Calculated properties

Task: estimate the HSE06 on r2SCAN+rVV10 geometries result for WSe₂, 6 layers, AbA/CaC/BcB/CaC/AbA/BcB stacking (sites lettered from the bottom, anions in capitals) (remark: not checked against measurements).
Answer: mean electrostatic potential at layer 2's atoms minus layer 1's (from the bottom) 53.0 mV, mean electrostatic potential at layer 3's atoms minus layer 2's (from the bottom) 46.1 mV, mean electrostatic potential at layer 4's atoms minus layer 3's (from the bottom) -45.9 mV, mean electrostatic potential at layer 5's atoms minus layer 4's (from the bottom) -46.9 mV and mean electrostatic potential at layer 6's atoms minus layer 5's (from the bottom) -52.8 mV

Q: What does r2SCAN+rVV10 give for a Cl atom (bonded to Mo, and to Zr of the surface; one of 2 alike) of intact adsorbed MoOCl4 on hydroxylated (1̄11) surface of monoclinic ZrO₂ with 4.5 bridging OH groups per nm² (coverage 0.75 per nm²) (remark: a bond of the surface opens)?
A: The bond length Cl-Mo is 2.60 Å, the bond length Cl-Zr (to the surface) is 2.64 Å and the height above the adsorbate-free surface's top heavy atom is 1.4 Å.